Calculated properties

| formula | space group | functional | result | observed |
|---|---|---|---|---|
| orthorhombic Al5NP4 | Imm2 | DFT (PBE) | lattice constant a 3.729 Å; lattice constant b 18.86 Å; lattice constant c 5.219 Å; density 2.468 g/cm³; mean distance to the nearest neighbour 2.198 Å; shortest distance between two atoms 1.933 Å | - |
| hexagonal Ge3Ti5 | P6_3/mcm | DFT (PBEsol) | lattice constant a 7.499 Å; lattice constant c 5.146 Å | a = 7.552, c = 5.234 Å (Mn5Si3 type (D8_8), X-ray diffraction) |